Calculated properties

[RPBE//rev-vdW-DF2] the reaction NiCl* → Ni* + Cl* on Al/Ni-terminated NiAl(110) precovered with 6.4 CH per nm², 0.94 nm² cell (remark: the surface itself rearranges; the layer rearranges into a lower form than its reference; the layer has a lower arrangement that the search missed; counts from the reactant's rearranged layer): activation barrier from the adsorbed reactant = 0.31 eV
[PBEsol on rescaled r²SCAN geometries (VASP)] GaP in F-43m, Sn_Ga at the (110) APB, after a lateral shift from the ideal structure, charge state +1 (remark: not checked against measurements): segregation energy (on the site nearest the fault plane, negative if bound) = -0.287 eV
[rev-vdW-DF2] loss of one H atom from adsorbed CHNH to the Cu(111) surface, leaving HCN* and H*: N-H distance in the transition state (breaking bond) = 1.59 Å, magnitude of the transition state's imaginary frequency (rigid slab) = 916 cm-1, net Bader charge on the adsorbate in the transition state = -0.39 e, zero-point correction to the forward barrier = -0.25 eV
[RPBE//rev-vdW-DF2] the reaction Sc(cyclo[CCHCHCHCH])* → Sc* + cyclo[CCHCHCHCH]* on Al/Sc-terminated Al3Sc(111) (remark: the saddle has no imaginary mode on a rigid slab; the program warned about an electronic state; a much lower path may exist; DFT didn't follow the whole path): activation barrier from the adsorbed reactant = 1.96 eV
[r²SCAN with a full core hole] amorphous In-Ga-Zn oxide (In:Ga:Zn = 2:1:1), O atom (neighbours Zn at 1.99 Å (which has 4 O), Ga at 2.03 Å (5 O), In at 2.13 Å (5 O), In at 2.15 Å (5 O)), defect-free, quenched sample 1, 1 eV broadening, energy scale calibrated to ZnO's measured peak (remark: such values missed their lab check; a learned potential made the glass): onset of the O K-edge absorption (where the cross-section reaches 0.25 Mb) = 532.15 eV, centroid of the O K-edge absorption (over 528 to 548 eV) = 538.49 eV, peak energy of the O K-edge absorption (1st of 4 peaks) = 534.7 eV, peak energy of the O K-edge absorption (2nd of 4 peaks) = 539.0 eV, peak energy of the O K-edge absorption (3rd of 4 peaks) = 541.4 eV, peak energy of the O K-edge absorption (4th of 4 peaks) = 546.8 eV
[RPBE on r²SCAN+rVV10 geometries] a shorted capacitor of wurtzite Al0.67Sc0.33N (0001) between Pd(111) electrodes, 8 cation planes thick, ordered alloy with zigzag chains of the rarer cation, fcc Pd strained to fit the film, abrupt single-domain model (remark: the same calculation in HSE06 missed its lab check): electron barrier (interface that the polarization points away from) = 1.81 eV, electron barrier (interface that the polarization points toward) = 1.56 eV, hole barrier (interface that the polarization points away from) = 1.07 eV, hole barrier (interface that the polarization points toward) = 1.32 eV
[r²SCAN ΔSCF on r²SCAN+rVV10 geometries] clean Si-Co-Si trilayer-terminated CoSi2(111), O atom (in OH; bonded to H, and to Si of the surface) of reacted acetic acid (split into C2H3O (on Co and Si) and OH (on Si)), adsorbed at an areal density of 0.91/nm² (remark: its lab check passed, but had no case like this; other products may be lower): core-level O 1s binding energy (from the Fermi level, calibrated to one measured line) = 531.22 eV
[rev-vdW-DF2//r²SCAN+rVV10] Cu2O(100) surface bearing 5.6 bridging OH groups per nm², representing the native oxide of copper, reaction [C4H9S]* + HfCl4 → Cl* + [C4H9S]HfCl3 at a full inhibitor layer of butanethiol (bound by BuSH + OH* → C4H9S* + H2O; 5.6 per nm²), less one molecule per cell,, slab cell with a surface area of 1.43 nm² (remark: not checked against measurements; from a constrained structure, not a true saddle; the true top may be higher): transition-state energy (relative to the separated reactants) = 1.90 eV, activation barrier (from the adsorbed state) = 2.26 eV
[HSE06] ordered InAs0.25P0.75 in P-43m, B-on-P substitution (BP), ordered compound, μi set to the pure elements (remark: not checked against measurements): formation energy with Fermi level in mid gap = 3.59 eV, most stable charge with Fermi level in mid gap = -2 e, formation energy with Fermi level at valence band top (charge -1) = 4.22 eV, formation energy with Fermi level at valence band top (charge -2) = 4.74 eV
[ωB97X-D3(BJ)] gaseous CH3CHF⁺, singlet, cation of: 1-fluoroethyl radical: Hirshfeld charge on the F atom = 0.12 e, Hirshfeld charge on the CH group = 0.51 e, Hirshfeld charge on the CH3 group = 0.37 e
[transition-state theory on rev-vdW-DF2//r²SCAN+rVV10] clean Pt(111), reaction Hf(NEtMe)4 → C12H31HfN4* + H* (by C-H scission; Hf(NEtMe)4 = tetrakis(ethylmethylamido)hafnium), A = 1.07 nm², P = 10 Pa (remark: this method missed its lab check on sticking probabilities; assumes that the H is carried off; crowded by its periodic images; its electronic state is in doubt; with estimated vibrations): log10 of the net rate per site in s⁻¹, ignoring competing reactions (150 °C) = 4.1, log10 of the net rate per site in s⁻¹, ignoring competing reactions (250 °C) = 4.1, log10 of the net rate per site in s⁻¹, ignoring competing reactions (350 °C) = 4.0, log10 of the net rate per site in s⁻¹, ignoring competing reactions (450 °C) = 4.0
[PBEsol] H impurity at the Sigma 11 (113) symmetric tilt boundary about [1-10] in fcc Rh, one impurity atom per 0.84 nm² (remark: only its sign in r2SCAN was checked against measurements): Rice-Wang change in the work of separation per solute atom (negative if embrittling) (solute left where the cleavage finds it) = -0.63 eV
[r²SCAN ΔSCF] a-InGaO (In:Ga = 2:1), O atom (of those within 4 Å) whose 1s level changes most at an O vacancy (charge +2) (remark: not checked against measurements; a learned potential made the glass; some sites aren't minima in HSE06; some sites include a lasting rearrangement of the glass): scatter (1σ) of the core-level O 1s binding-energy shift (over 7 sites) = 0.37 eV
[scalar-relativistic r²SCAN] an isolated pair of neutral Si and Sn atoms, lowest electronic state found, spin-unrestricted: net number of unpaired spins (0.7 Å apart) = 0.00, net number of unpaired spins (0.8 Å apart) = 0.00, net number of unpaired spins (0.9 Å apart) = 0.00, net number of unpaired spins (1 Å apart) = 0.00, net number of unpaired spins (1.1 Å apart) = 0.00, net number of unpaired spins (1.2 Å apart) = 0.00
[r²SCAN on r²SCAN+rVV10 geometries] a free-standing (110) film of 8 cation layers cut from monoclinic (P21/c) ZrO2, with 2 H2O taken up on each face per 39 Å² cell (remark: not checked against measurements): energy relative to the bulk monoclinic (P21/c) phase and free H2O at 0 K = 51.9 meV per cation
[HSE06 on r²SCAN geometries] non-crystalline In–Ga–Zn oxide with [In]:[Ga]:[Zn] = 1:1:2, In atom (neighbours O at 2.10, 2.12, 2.23, 2.24 and 2.26 Å; nearest metal Ga at 3.11 Å; 1.98 Å from the defect) at an O vacancy holding one H (charge 0; as H on metal; the missing O was bonded to 1 In, 1 Ga and 2 Zn; nearest metals In at 2.0 Å, In at 2.0 Å, Zn at 2.1 Å, Ga at 2.6 Å and Zn at 3.3 Å) (remark: not checked against measurements; a learned potential made the glass; it may ionize in a larger cell; this method's Ga and In couplings were 30 to 70% too small in two measured radicals; the isotropic part lacks core polarization; this form is never the stable one in HSE06): isotropic ¹¹⁵In hyperfine coupling = 1479 MHz, principal ¹¹⁵In hyperfine value (smallest in size) = 1435 MHz, principal ¹¹⁵In hyperfine value (middle in size) = 1442 MHz, principal ¹¹⁵In hyperfine value (largest in size) = 1559 MHz
[r2SCAN] W2C in P-31m, H migration by the interstitial mechanism (remark: not checked against measurements; reaching this path from the most stable site may cost more): migration barrier for diffusion in three dimensions (without zero-point energy) = 0.96 eV, migration barrier for diffusion in three dimensions (with zero-point energy) = 1.06 eV
[LAK ΔSCF on r²SCAN geometries] amorphous ZrO2 between Pt(111) electrodes, Zr atom (bonded to 4 O at 1.93 to 2.14 Å and 2 Pt at 2.78 to 2.93 Å; 2.3 Å into the amorphous ZrO2 from the electrode's outer plane) in a stack (remark: atoms' shifts narrowly missed their lab check; one small model of the interface; the shift's zero is unsure by a few tenths of an eV): core-level Zr 3d binding-energy shift (relative to the mean line 3 to 5.5 Å from the metal in the amorphous ZrO2) = -0.75 eV
[LAK on r²SCAN geometries] non-crystalline In–Ga–Zn oxide with [In]:[Ga]:[Zn] = 2:1:2, O atom (bonded to 2 In and 2 Zn at 1.99 to 2.17 Å), quenched, defect-free, sample ID 2 (remark: such values missed their lab check; a learned potential made the glass): quadrupole coupling C_Q of ¹⁷O = -2.21 MHz
[r²SCAN+rVV10] N/Al(110) with 2.2 N atoms nm⁻² adsorbed on the originally clean surface, reaction 1/2 N2(g) → N(surface), A = 0.90 nm² per surface cell (remark: this method missed its lab check; a rebuilt layer, which a real surface needn't reach): mean reaction energy (from zero up to this coverage) = -1.56 eV, mean reaction energy (from 1.1 per nm² up to this coverage) = -1.74 eV
[rev-vdW-DF2] bare β-Si3N4(0001), band of the wag of CH2 bonded to C and N (2 modes per cell) at the reacting site after the step Hf(NEtMe)4 → Hf(NEtMe)3* + NEtMe*, 1.5 nm² cell (remark: such values missed their lab check in r2SCAN+rVV10; the product may have lower forms): harmonic wavenumber (intensity-weighted mean) = 1342 cm-1
[PBEsol] NiSi2, densely packed step exposing a triangular microfacet (step B) on the (111) facet, fluorite structure, unreconstructed, terrace ending in a whole Si-Ni-Si layer, one layer high, from the vicinal (331) surface with terraces 7.7 Å wide, second lowest-energy edge termination in PBEsol at midway chemical potentials, whose least coordinated atom is Ni with 4 neighbours, with 1 fewer Si atom per period than the crystal and its terraces would have, for the Si atom with 7 neighbours within 2.80 Å: outward displacement from the bulk site (normal to the vicinal surface) = 0.05 Å, mean change in its bond lengths from the bulk = -0.4 %
[rev-vdW-DF2] surface decomposition of Al(CH3)2BrCl* to Al(CH3)2Cl* + Br* on the Al termination of Al3Ta(110) (remark: this method puts whole depositions too far uphill): reaction energy (each species adsorbed separately) = -0.29 eV
[LDA] wurtzite GaN with Mg on 16.7% of the cation sites and Hf on 16.7% of the cation sites, (0001) film at -2% biaxial strain, one quasi-random Ga32Mg8Hf8N48 cell, single domain (remark: the same calculation in r2SCAN+rVV10 missed its lab check): piezoelectric constant d33,f of a clamped film (along its normal) = 3.69 pm/V
[rev-vdW-DF2//r²SCAN+rVV10] pyridine adsorbed on a free monolayer of MoS2, with one top S in 16 missing, coverage 0.72 per nm², intact (remark: not checked against measurements): adsorption energy (negative if bound) = -0.45 eV
[HISS] carbon dangling bond (C on a top-layer Si site, with three C neighbors) near the interface between SiO2 and the polar faces of 4H-SiC (model 4), 1.1 Å from the SiO2/4H-SiC(0001) Si-face interface (interface 1), on the 4H-SiC side (remark: one site in one model; one charge is only metastable; the same calculation in HSE06 failed its lab check): transition level above valence band of 4H-SiC (0/-1) = 3.95 eV
[HSE06 on r²SCAN geometries] InAs in P6_3mc, Holt-type inversion domain boundary on (10-10), after shear displacement parallel to the boundary plane, starting from the ideal structure (remark: not checked against measurements; the cell has little or no gap): fault energy = 417 mJ/m²
[r2SCAN] 3C-SiC in F-43m, Sb on Si's site, charge +1: on-site force constant of Sb (in any direction) = 29.6 eV/Å²
[ωB97M-V//ωB97X-D3(BJ)] gas-phase dissociation SeMe(NCO)⁻ → SeMe + NCO⁻ (remark: not checked against measurements): dissociation energy at 0 K = 0.38 eV
[r²SCAN+rVV10] fluorosilicate glass (SiOF) with 7% F (modelled as Si36F8O68), reaction Si-O + H2 → Si-H + H-O of one molecule with one Si-O bond, at one 1.62 Å bond picked as typical, with the attacked Si bonded to 4 O, and the leaving O to 2 Si at an angle of 128° to the bond, at the transition state (remark: the glass is a bond-switching model; a higher saddle may lie on the way): Bader charge of the attacked Si = 3.21 e, Bader charge of the leaving O = -1.55 e, Bader charge of the molecule's attacking H = -0.62 e, Bader charge of the transferred H = 0.60 e
[PBEsol on r²SCAN+rVV10 geometries] a free-standing (-111) film of 6 cation layers cut from monoclinic (P21/c) Hf0.5Zr0.5O2, Hf and Zr in alternate planes, bare, doped with 2 Gd for Hf and 1 O vacancy per 44 Å² cell, dopants in the outermost cation layer (remark: the same calculation in r2SCAN+rVV10 missed its lab check): segregation energy from the film's middle (negative if favorable) = -1.078 eV per Gd
[transition-state theory on PBE0-D3(BJ) with Lindemann falloff] the gas-phase reaction CH3OH → HCHO + H2 (remark: the same calculation in ωB97M-V missed its lab check on main-group rates): log10 of the rate constant in s⁻¹ (300 °C, in 100 Pa of N2) = -20.1